Within r2SCAN, cadmium titanate (P3̄1c) is found to have a ΔE_f of -2.51 eV atom⁻¹. In the lab, CdTiO3 (phase not stated) shows a formation enthalpy of -1231.8 kJ/mol, or -2.5535 eV/atom (298 K).
Within PBE, RbMgAs (P4/nmm) is found to have a ΔE_f of -0.66 eV atom⁻¹.